- TiNb3Si2C6 (P3m1): PET-OMAD-S (machine-learned potential) Hill-averaged shear modulus G_H 65.36 GPa, Hill Young's modulus E_H 176.0 GPa, elastic stiffness c11 298.6 GPa, elastic stiffness c12 127.4 GPa, elastic stiffness c13 132.9 GPa, elastic stiffness c33 339.9 GPa
- ordered In0.5Sc0.5N (P4/mmm): PBEsol Hill-averaged shear modulus G_H 120.8 GPa, Hill Young's modulus E_H 300.2 GPa, elastic stiffness c11 381.9 GPa, elastic stiffness c12 83.37 GPa, elastic stiffness c13 127.2 GPa
- Ge1 N4 Sn2 (Pm): MACE-MPA-0 (machine-learned potential) Hill-averaged shear modulus G_H 35.95 GPa, Hill Young's modulus E_H 98.72 GPa, ν_H 0.373, Vickers hardness (empirical model) 5.428 GPa, aggregate compressional wave velocity V_P 5.650 km/s, v_t (polycrystal) 2.542 km/s
- C2 Co6 Mg1 Ti1 (P4/mmm): PBEsol Hill-averaged shear modulus G_H 113.5 GPa, Hill Young's modulus E_H 294.1 GPa, elastic stiffness c11 459.1 GPa, elastic stiffness c12 131.4 GPa, elastic stiffness c13 138.9 GPa, elastic stiffness c33 427.4 GPa
- Ag1 Ni1 (P-6m2): MACE-MPA-0 (machine-learned potential) Hill-averaged shear modulus G_H 44.13 GPa, Hill Young's modulus E_H 118.0 GPa, elastic stiffness c11 201.9 GPa, elastic stiffness c12 109.7 GPa, elastic stiffness c13 67.39 GPa, elastic stiffness c33 195.6 GPa
- C1 N3 V1 W3 (P3m1): PET-MAD-S 1.6 (machine-learned potential) Hill-averaged shear modulus G_H 163.0 GPa, Hill Young's modulus E_H 417.0 GPa, elastic stiffness c11 528.0 GPa, elastic stiffness c12 180.8 GPa, elastic stiffness c13 188.2 GPa, elastic stiffness c33 681.4 GPa
- ilmenite-type MgGeO3 (R-3): rigid-ion Morse (force field) Hill-averaged shear modulus G_H 91.32 GPa, Hill Young's modulus E_H 235.8 GPa, elastic stiffness c11 379.1 GPa, elastic stiffness c12 145.8 GPa, elastic stiffness c13 89.89 GPa, elastic stiffness c33 304.2 GPa
- ordered Cd0.4Hg0.4Zn0.2Te (Imm2): LDA Hill-averaged shear modulus G_H 14.86 GPa, Hill Young's modulus E_H 40.58 GPa, ν_H 0.365, aggregate compressional wave velocity V_P 3.200 km/s, v_t (polycrystal) 1.475 km/s
- Se1 Te2 Zn3 (P3m1): PET-OMAD-S (machine-learned potential) Hill-averaged shear modulus G_H 24.52 GPa, Hill Young's modulus E_H 63.72 GPa, elastic stiffness c11 91.92 GPa, elastic stiffness c12 36.31 GPa, elastic stiffness c13 30.75 GPa, elastic stiffness c33 97.21 GPa
- Bi1 O6 Ru1 Ti2 (R3): SevenNet-0 (machine-learned potential) Hill-averaged shear modulus G_H 31.59 GPa, Hill Young's modulus E_H 87.54 GPa, elastic stiffness c11 167.8 GPa, elastic stiffness c12 109.8 GPa, elastic stiffness c13 105.0 GPa, elastic stiffness c33 170.3 GPa
- ordered In0.5Ga0.5S0.5Se0.5 (R3m): MACE-MPA-0+D3(BJ) (machine-learned potential) Hill-averaged shear modulus G_H 16.53 GPa, Hill Young's modulus E_H 40.98 GPa, elastic stiffness c11 83.34 GPa, elastic stiffness c12 27.15 GPa, elastic stiffness c13 5.24 GPa, elastic stiffness c33 30.81 GPa
- BaSrFeH6 (F-43m): SevenNet-0 (machine-learned potential) Hill-averaged shear modulus G_H 14.59 GPa, Hill Young's modulus E_H 38.28 GPa, elastic stiffness c11 59.76 GPa, elastic stiffness c12 20.91 GPa, elastic stiffness c44 12.04 GPa
- BeZn2S2Se (P3m1): PET-OMat-S+D3(BJ) (machine-learned potential) Hill-averaged shear modulus G_H 36.54 GPa, Hill Young's modulus E_H 94.39 GPa, elastic stiffness c11 125.5 GPa, elastic stiffness c12 48.97 GPa, elastic stiffness c13 43.89 GPa, elastic stiffness c33 156.7 GPa
- Al1 As1 P1 Tl1 (P3m1), with the lattice vectors of InAlPAs: PBE+D3 Hill-averaged shear modulus G_H 28.24 GPa, Hill Young's modulus E_H 74.43 GPa, elastic stiffness c11 106.1 GPa, elastic stiffness c12 51.39 GPa, elastic stiffness c13 39.91 GPa, elastic stiffness c33 139.6 GPa
- As3 Ga2 In1 (P63mc): PET-OMat-S+D3(BJ) (machine-learned potential) Hill-averaged shear modulus G_H 30.44 GPa, Hill Young's modulus E_H 78.08 GPa, elastic stiffness c11 100.9 GPa, elastic stiffness c12 44.21 GPa, elastic stiffness c13 29.28 GPa, elastic stiffness c33 132.4 GPa
- HfWN2 (P3m1): SevenNet-0 (machine-learned potential) Hill-averaged shear modulus G_H 107.7 GPa, Hill Young's modulus E_H 291.8 GPa, elastic stiffness c11 465.2 GPa, elastic stiffness c12 255.3 GPa, elastic stiffness c13 230.0 GPa, elastic stiffness c33 702.1 GPa
- Au1 Ni3 (Pmmm): EAM (force field) Hill-averaged shear modulus G_H 41.88 GPa, Hill Young's modulus E_H 114.0 GPa, ν_H 0.361, aggregate compressional wave velocity V_P 3.938 km/s, v_t (polycrystal) 1.836 km/s, Debye temperature from elastic wave velocities 265.4 K
- cubic CaF2: RPBE Hill-averaged shear modulus G_H 34.06 GPa, Hill Young's modulus E_H 87.55 GPa, elastic stiffness c11 141.2 GPa, elastic stiffness c12 31.28 GPa, elastic stiffness c44 24.47 GPa [experiment: shear modulus = 42.4 GPa (fluorite, 298 K, isotropic average), Young's modulus = 110 GPa, C11 = 163.8 GPa (fluorite, single crystal, bending and torsion), C12 = 43.98 GPa (single crystal, 298 K), C44 = 33.8 GPa (single crystal, 295.5 K)]
- Mg1 Ni2 Si1 (P63/mmc): SevenNet-l3i5 (machine-learned potential) Hill-averaged shear modulus G_H 55.96 GPa, Hill Young's modulus E_H 144.0 GPa, elastic stiffness c11 220.8 GPa, elastic stiffness c12 99.51 GPa, elastic stiffness c13 65.40 GPa, elastic stiffness c33 144.5 GPa
- rock-salt GaAs: PET-MAD-S 1.6 (machine-learned potential) Hill-averaged shear modulus G_H 35.39 GPa, Hill Young's modulus E_H 92.79 GPa, total energy per atom referenced to the zinc-blende (B3) structure 416.4 meV per atom, ν_H 0.311, aggregate compressional wave velocity V_P 4.502 km/s, v_t (polycrystal) 2.358 km/s [experiment: GaAs (F-43m): shear modulus = 46.6 GPa, Young's modulus = 124 GPa, Poisson's ratio = 0.24, longitudinal speed of sound = 5.24 km/s, transverse speed of sound = 3.35 km/s (300 K)]
- ordered Sn0.25Si0.75O2 (Pmm2): SevenNet-l3i5+D3(BJ) (machine-learned potential) Hill-averaged shear modulus G_H 138.6 GPa, Hill Young's modulus E_H 353.3 GPa, highest Γ-point phonon frequency of the simulation cell 960.6 cm^-1, energy difference ΔE with respect to the Immm ordered configuration 24.57 meV per atom
- Ge2 Pb1 Sn1 (P-4m2): PET-OMat-S (machine-learned potential) Hill-averaged shear modulus G_H 22.76 GPa, Hill Young's modulus E_H 57.58 GPa, elastic stiffness c11 76.69 GPa, elastic stiffness c12 15.95 GPa, elastic stiffness c13 30.43 GPa, elastic stiffness c33 60.28 GPa
- Al1 O6 Sc2 Ti1 (P4/mmm): SevenNet-l3i5 (machine-learned potential) Hill-averaged shear modulus G_H 81.93 GPa, Hill Young's modulus E_H 215.3 GPa, elastic stiffness c11 306.3 GPa, elastic stiffness c12 161.3 GPa, elastic stiffness c13 114.4 GPa, elastic stiffness c33 342.9 GPa
- ScAl3N4 (Pm-3m): PET-OMAD-S (machine-learned potential) Hill-averaged shear modulus G_H 196.8 GPa, Hill Young's modulus E_H 467.0 GPa, elastic stiffness c11 442.8 GPa, elastic stiffness c12 151.2 GPa, elastic stiffness c44 240.5 GPa, ν_H 0.187